Simulation summary

Compound & Symmetry & Theory & Electron mass (in the ab plane) [m_e] & Electron mass (along c) [m_e] \\
\hline
Cs2KCu3P2 & R-3m & r2SCAN+rVV10 & 0.74 & 0.67 \\